According to transition-state theory on r2SCAN+rVV10, the reaction [C4H4N]* + Mo(CO)6 → [C4H4N]Mo(CO)5* + CO at a full inhibitor layer of pyrrole (bound by pyrrole → C4H4N* + ½ H2; 3.9 per nm²) on TiN (100), bare (lateral cell area 1.78 nm², under 10 Pa of gas) (remark: not checked against measurements; an unconfirmed saddle; other bonds change too; with estimated vibrations) has a lg(k_rev/s⁻¹), T = 250 °C of 8.8.

According to transition-state theory on optB88-vdW//r2SCAN+rVV10, the reaction C2H5S* → C2H5* + S* at a full inhibitor layer of diethyl disulfide (bound by Et2S2 → 2 C2H5S*; 2.7 per nm²) on W(110) (clean surface) (slab cell with a surface area of 1.48 nm²) (remark: r2SCAN+rVV10 missed its lab check on layers' densities and losses; the products may lie far above their lowest places; with estimated vibrations) has a lg(k_rev/s⁻¹), T = 250 °C of 3.3.

According to transition-state theory on rev-vdW-DF2//r2SCAN+rVV10, the reaction C7H15F3NSi* → CH2* + C6H13F3NSi* at a full inhibitor layer of (dimethylamino)dimethyl(3,3,3-trifluoropropyl)silane (bound by SiMe2(C2H4CF3)(NMe2) → SiC7H15NF3* + ½ H2; 1.9 per nm²) on Ru(0001) (clean surface) (slab cell with a surface area of 1.57 nm²) (remark: r2SCAN+rVV10 missed its lab check on layers' densities and losses; the products may lie far above their lowest places; with estimated vibrations) has a lg(k_rev/s⁻¹), T = 250 °C of 7.9.